DFT results

SbInF₆ (No. 148) / r2SCAN (remark: doubtful) / average electron effective mass 0.61 m_e
In₂CS (No. 122) / GLLB-SC / average electron effective mass 0.10 m_e
Pb₂Te₃ (No. 1) / PBEsol / average electron effective mass 0.15 m_e
rock-salt AlN, -2% uniaxial strain along [110] / LDA (remark: doubtful) / average electron effective mass 0.38 m_e
Ba₃Sc₂Bi₄ (No. 12), -0.75% biaxial strain in the (100) plane / r2SCAN / average electron effective mass 1.58 m_e
Mg₈SeTe₇ (No. 25) / LDA / average electron effective mass 0.16 m_e
Sr₂Sc₂O₅ (No. 123) / PBEsol / average electron effective mass 0.74 m_e
Na₈Ba₂Bi₃Sb (No. 6) / PBEsol (remark: doubtful: the gap is so narrow that the bands may be inverted) / average electron effective mass 0.04 m_e